Computed values

Hf4MnGa (space group P4/mcc) / PBEsol / formation energy from the elements: -0.3 eV/atom
tetragonal MgPd₆In (space group P4/mmm) / vdW-DF2 / formation energy from the elements: -0.4 eV/atom
δ-Pd2Al3 (space group P-3m1) / HSE06 / formation energy from the elements: -0.9 eV/atom
rhombohedral Ru₂Cu₃ (space group R-3m) / r2SCAN+rVV10 / formation energy from the elements: 0.1 eV/atom
trigonal Ga₂Al₄Sb₅P (space group P3m1) / PET-OMat-S (machine-learned potential) / formation energy from the elements: -0.2 eV/atom
orthorhombic ordered W₀.₇₅Mo₀.₂₅O₃ (space group Pmm2) / PBEsol / formation energy from the elements: -2.2 eV/atom
tetragonal Nb₃Au₂ (space group I4/mmm) / HSE06 / formation energy from the elements: -0.2 eV/atom
cubic MgVRh₂ (space group Fm-3m) / BLYP / formation energy from the elements: -0.5 eV/atom
Mo3Pt5 (space group Cmmm) / vdW-DF-cx (remark: doubtful: it includes the strain energy of another functional's geometry) / formation energy from the elements: -0.2 eV/atom
trigonal Mn₆SSe₄Te (space group P3m1) / LDA (remark: doubtful: it includes the strain energy of another functional's geometry) / formation energy from the elements: 0.1 eV/atom
tetragonal Nb₃Ru (space group P4/mmm) / RPA@PBEsol (remark: doubtful: it includes the strain energy of another functional's geometry) / formation energy from the elements: -0.2 eV/atom
rhombohedral Ge₃Pb₄C₃ (space group R3m) / BLYP (remark: doubtful: it includes the strain energy of another functional's geometry) / formation energy from the elements: 0.7 eV/atom
ZnHgSb (space group P63mc) / SevenNet-0 (machine-learned potential) / formation energy from the elements: 0.1 eV/atom
triclinic C₁₄H₁₂N₂O₄ (space group P-1) / r²SCAN (remark: doubtful: it includes the strain energy of another functional's geometry) / formation energy from the elements: -0.3 eV/atom
hexagonal Zr₂CoAs₂ (space group P6₃/mmc) / HSE06 / formation energy from the elements: -1.1 eV/atom
Ti2Rh2GaAl (space group P-6m2) / r²SCAN / formation energy from the elements: -0.8 eV/atom
cubic NbCoNiAl (space group F-43m) / PBEsol / formation energy from the elements: -0.4 eV/atom
cubic Fr₂AgCl₆ (space group Fm-3m) / PET-MAD-S 1.6 (machine-learned potential) / formation energy from the elements: -1.3 eV/atom
Li2MgSnS4 (space group I-4) / PBEsol / formation energy from the elements: -1.1 eV/atom
Mn2Se3 (space group R-3) / r²SCAN (remark: doubtful: it includes the strain energy of another functional's geometry) / formation energy from the elements: -0.6 eV/atom
rhombohedral ordered Cd₀.₆Mg₀.₄Se₀.₈Te₀.₂ (space group R3m) / optB88-vdW (remark: doubtful: it includes the strain energy of another functional's geometry) / formation energy from the elements: -0.8 eV/atom
tetragonal Ca₂Mg₅Si₃ (space group P4mm) / WC / formation energy from the elements: -0.3 eV/atom
tetragonal Pt₅Cu (space group P4/mmm) / HSE06 / formation energy from the elements: -0.1 eV/atom
CoRuP2 (space group P21/m) / MACE-MPA-0 (machine-learned potential) / formation energy from the elements: -0.5 eV/atom
tetragonal MgScIn₆ (space group P4/mmm) / SOGGA11 / formation energy from the elements: -0.2 eV/atom
tetragonal AgCd₂InS₄ (space group I-42m) / PBEsol / formation energy from the elements: -0.5 eV/atom
monoclinic KInAs (space group C2/m) / HSE06 (remark: doubtful: it includes the strain energy of another functional's geometry) / formation energy from the elements: -0.5 eV/atom
tetragonal Ti₂CrAg (space group P4/mmm) / WC (remark: doubtful: it includes the strain energy of another functional's geometry) / formation energy from the elements: 0.0 eV/atom
CsCuBr2I (space group I4/mmm) / PET-OMAD-S (machine-learned potential) / formation energy from the elements: -1.0 eV/atom
MnAlSn (space group P4/nmm) / PET-OMat-S (machine-learned potential) / formation energy from the elements: -0.1 eV/atom
CsLiCdSe2 (space group Cm) / HSE06 / formation energy from the elements: -1.2 eV/atom
tetragonal PtPdPb₄ (space group P4/mmm) / PET-OMat-S (machine-learned potential) / formation energy from the elements: -0.2 eV/atom